DFT results

SevenNet-0 (machine-learned potential) run on rhombohedral YZrTiNi₉ (R3m, no. 160), +2% biaxial strain in the (0001) plane, other dimensions held finished: elastic strain energy = 12.32 meV/atom, half-trace of the in-plane stress tensor (compression negative) = 6.983 GPa
optB88-vdW run on triclinic PdSe₂Br₆ (P-1, no. 2) finished: E_f = -0.50 eV/atom
MS-PBEl run on orthorhombic lithium uranate (Li₂UO₄) (Cmmm, no. 65) finished: E_f = -2.58 eV/atom [expt.: Li2UO4 (α, Pnma): formation enthalpy -463.31 kcal/mol (298 K, solution-reaction calorimetry)]
MACE-MPA-0+D3(BJ) (machine-learned potential) run on monoclinic SrMgBi₄O₈ (Cm, no. 8) finished: E_f = -1.81 eV/atom
MACE-MPA-0 (machine-learned potential) run on Ti2MnIn (P4/mmm) (remark: doubtful: it relaxed to a cell whose proportions differ from the given one's by over 8%) finished: elastic stiffness constant C44 = 28.68 GPa, ν_H = 0.356, longitudinal sound velocity v_l (polycrystalline) = 4.603 km/s, polycrystalline shear wave velocity = 2.174 km/s, elastic-constant Debye temperature T_D = 288.2 K
OFR2 run on rhombohedral PtCo₂CuAl₄ (R-3m, no. 166) finished: DOS near E_F (about ±0.2 eV) = 0.322 states/eV per atom
HSE run on monoclinic Cd₄Pd₆SnPb (C2/m, no. 12) finished: theoretical E_gap = 0.00 eV
PBEsol+DMFT run on hexagonal Ti₂GeN (P6₃/mmc, no. 194) finished: largest paramagnetic-state d-shell local moment at long times = 0.097 μB, highest instantaneous on-site magnetic moment of the d electrons = 1.560 μB, QP mass enhancement = 1.173
MACE-MPA-0 (machine-learned potential) run on cubic Zr₆PdGa (Pm-3, no. 200) finished: bulk modulus K = 103 GPa
HSE run on tetragonal TlNa₂AgO₂ (I4/mmm, no. 139) (remark: doubtful: it includes the strain energy of another functional's geometry) finished: E_f = -0.75 eV/atom
MS-PBEl run on tetragonal Lu₃Rh₂Pt (P4/mmm, no. 123) (remark: doubtful) finished: DOS near E_F (about ±0.2 eV) = 0.402 states/eV per atom
PET-OMat-S (machine-learned potential) run on monoclinic ordered Mo₀.₅W₀.₅FeAs₂ (Pm, no. 6) finished: Voigt–Reuss–Hill shear modulus = 71.59 GPa, Hill-averaged Young's modulus = 183.9 GPa, ν_H = 0.285, longitudinal sound velocity v_l (polycrystalline) = 5.080 km/s, polycrystalline shear wave velocity = 2.787 km/s, elastic-constant Debye temperature T_D = 370.5 K